Calculated properties

4-layer MoS₂ slab with the stacking sequence AbA BcB AbA BcB, stacking listed bottom to top, anions in uppercase by optB86b-vdW (remark: not checked against measurements) => calculated VBM–CBM gap 1.0 eV